r2SCAN meta-GGA gives N₂H₈AtCl [F4̄3m, no. 216] a ΔH_f of -0.55 eV per atom.

rVV10 gives Zr₃S₂Se₂Te₂ [P3m1, no. 156] a ΔH_f of -1.28 eV per atom.